Within SCAN, Tl2SCl4Br2 in No. 139 is found to have a mean electron mass of 0.57 electron masses.
InSH in No. 6 (uniaxial [001] strain of -1%) was studied in HSE06+D3, where its mean electron mass equals 0.32 electron masses.
Ba2OTe in No. 129 (-3% biaxial strain in (001), no Poisson relaxation) was studied in GGA-PBEsol, where its mean electron mass equals 0.33 electron masses.
Within r2SCAN meta-GGA, Sr3Ge2O7 in No. 139 (uniaxial [110] strain of -1.5%) is found to have a mean electron mass of 0.37 electron masses.
LuBiC3N6 in No. 146 was studied in LAK, where its mean electron mass equals 1.51 electron masses.
Within mBJ, Cd3HgSe2Te2 in No. 38 is found to have a mean electron mass of 0.11 electron masses.
LuF3 in P63/mmc was studied in BEEF-vdW, where its mean electron mass equals 0.46 electron masses.
NaGaS2 in I-42d (on the lattice of AgGaS2) was studied in HSE06 hybrid DFT, where its mean electron mass equals 0.32 electron masses.
YAu3O6 in No. 12 was studied in r2SCAN meta-GGA, where its mean electron mass equals 2.26 electron masses.
Within r2SCAN meta-GGA, LaAgTiO4 in No. 129 (at 12 GPa) is found to have a mean electron mass of 0.83 electron masses.
Within r2SCAN meta-GGA, LaY3Hf4O14 in No. 166 (-1.5% biaxial strain in (0001), no Poisson relaxation) is found to have a mean electron mass of 0.70 electron masses.
copper manganese tin sulfide in No. 42 was studied in HSE06 hybrid DFT, where its mean electron mass equals 0.24 electron masses.
CFN in I4mm was studied in rVV10, where its mean electron mass equals 0.79 electron masses.
SnGeSe2 in No. 31 was studied in rev-vdW-DF2 (remark: doubtful), where its mean electron mass equals 0.24 electron masses.
CdMgSeTe in No. 160 was studied in DFT-LDA, where its mean electron mass equals 0.12 electron masses.
AuPS2 in Pm was studied in r2SCAN+D3(BJ), where its mean electron mass equals 0.35 electron masses.
Within GGA-PBEsol, PZT 75/25 in No. 123 (at 2 GPa) is found to have a mean electron mass of 0.77 electron masses.
ScInAlN3 in P3m1 (+2.4% uniaxial strain along [0001]) was studied in LAK, where its mean electron mass equals 0.33 electron masses.
strontium orthovanadate in No. 5 was studied in GGA-PBEsol (remark: doubtful), where its mean electron mass equals 2.03 electron masses.
NbOBr2 in C2 was studied in HSE06+D3 (remark: doubtful), where its mean electron mass equals 0.94 electron masses.
C8H8I4 in No. 14 (uniaxial [010] strain of +2%) was studied in HSE06+D3(BJ), where its mean electron mass equals 1.70 electron masses.
Within r2SCAN meta-GGA, CsBaHgBi in F-43m (on the lattice of RbBaHgBi) is found to have a mean electron mass of 0.18 electron masses.
sulfur in No. 58 was studied in rev-vdW-DF2, where its mean electron mass equals 0.60 electron masses.
Li2InBS4 in Ama2 was studied in r2SCAN meta-GGA, where its mean electron mass equals 0.23 electron masses.
Mg2Cd2S2SeTe in Amm2 was studied in r2SCAN meta-GGA, where its mean electron mass equals 0.20 electron masses.
ZrSnS2Se2 in No. 156 (-1.2% (0001) biaxial strain) was studied in rev-vdW-DF2, where its mean electron mass equals 0.40 electron masses.
Within HSE06 hybrid DFT, IrSbTe in No. 198 (+2% biaxial strain in (111), no Poisson relaxation) is found to have a mean electron mass of 0.82 electron masses.
Ga2CS in No. 115 was studied in HSE06 hybrid DFT, where its mean electron mass equals 0.26 electron masses.
CH2ClI in No. 33 (-1% (001) biaxial strain) was studied in rVV10, where its mean electron mass equals 1.17 electron masses.
Ge2ZrTiO6 in No. 6 was studied in r2SCAN meta-GGA, where its mean electron mass equals 1.43 electron masses.
Within r2SCAN meta-GGA, cesium tetrachloromanganate(II) in No. 139 (remark: not the ground state; doubtful) is found to have a mean electron mass of 1.35 electron masses.
Within HSE06 hybrid DFT, SrReF6 in No. 166 (with the lattice vectors of BaReF6) (remark: doubtful) is found to have a mean electron mass of 5.12 electron masses.